Simulation summary

Crystal  Space group  System  Theory  Remark  Result
ordered Hf0.5Zr0.5O2  No. 4  Na incorporated on the Zr sublattice (Na_Zr), alloy with an ordered atomic arrangement  DD-RSH-CAM  -  q_max (stable charge states) 1 e; minimum stable charge q_min -3 e
Ru(0001) fully covered with fcc-site H  -  surface Ru atom (bonded to 3 H and 9 Ru, and to Ga of the adsorbate; 0.1 Å above the adsorbate-free surface's top heavy atom) beside intact adsorbed GaCl3, at a coverage of 0.99/nm²  r2SCAN on r2SCAN+rVV10 geometries  -  Ru Bader charge (ground state) 0.05 e; final-state Bader charge of Ru, including the core-hole charge -0.26 e
magnesium aluminium oxide spinel  No. 227  Ir incorporated on the Al sublattice (Ir_Al)  DD-RSH-CAM  this charge state isn't settled  minimum Ir–O interatomic distance in charge state +1 1.97 angstrom; Ir displacement from the ideal lattice site, charge state +1 0.00 angstrom; minimum Ir–O interatomic distance in charge state 0 2.03 angstrom; Ir displacement from the ideal lattice site, charge state 0 0.01 angstrom; minimum Ir–O interatomic distance in charge state -1 2.07 angstrom; Ir displacement from the ideal lattice site, charge state -1 0.00 angstrom
undercoordinated C atom with three Si neighbours near the interface of 4H-SiC/SiO2 on the polar faces of the 4H-SiC  -  0.8 Å into the 4H-SiC from interface 2, the C face, (000-1), of 4H-SiC against SiO2, total charge +1, reaction: among the atoms of C-H + H in a bond of the channel, a step that breaks C-H and Si-H and forms C-H and C-Si  HISS  one path at one site in one model; a more direct path may be much lower; the products have a lower arrangement; the same calculation in HSE06 missed its lab check  reverse reaction barrier 0.91 eV
nickel  No. 225  freestanding 1.8-nm-thick (111)-oriented thin film, conduction along [10-1] at 300 K, 9 atomic planes thick  r2SCAN on rescaled PBEsol geometries  not checked against measurements  ballistic Landauer conductance per unit width at μ − EF = -0.2 eV 33.5 G₀/nm; ballistic Landauer conductance per unit width at μ − EF = -0.1 eV 34.3 G₀/nm; ballistic Landauer conductance per unit width at μ − EF = +0.1 eV 36.1 G₀/nm; ballistic Landauer conductance per unit width at μ − EF = +0.2 eV 35.8 G₀/nm
polar orthorhombic (Pca21) HfO2 with Ti on 12.5% of the cation sites  -  (111) film at 0% biaxial strain, one quasi-random Hf28Ti4O64 cell, uniform polarization reversal with the polar and spacer layers swapping roles  DFT (LDA)  the same calculation in r2SCAN+rVV10 missed its lab check; real films switch at far lower fields  Ec (intrinsic, max. path slope, forward) 13.6 MV/cm; intrinsic coercive field for backward switching, from the steepest slope of the energy path 12.2 MV/cm
amorphous In-Zn-O with In:Zn = 5:1  -  In atom (bonded to 5 O and 1 H; to 5 O without the defect; 2.24 Å from the defect) at an O vacancy holding one H (charge +1; as H on metal; the missing O was bonded to 3 In; nearest metals In at 2.0 Å, In at 2.0 Å, In at 2.2 Å, Zn at 3.3 Å and In at 3.6 Å)  DFT (r2SCAN)  such values missed their lab check, which had only other elements; a learned potential made the glass  ¹¹⁵In quadrupolar coupling constant C_Q 376 MHz; EFG asymmetry parameter η 0.48
amorphous In-Zn-O with In:Zn = 1:3  -  Zn atom (bonded to 4 O; 3.76 Å from the defect) at an O vacancy (charge 0; the missing O was bonded to 1 In and 3 Zn; nearest metals Zn at 1.5 Å, Zn at 1.5 Å, In at 2.1 Å, Zn at 2.5 Å and Zn at 3.0 Å)  LAK on r2SCAN geometries  such values missed their lab check; a learned potential made the glass; it may ionize in a larger cell  C_Q(⁶⁷Zn) 17.7 MHz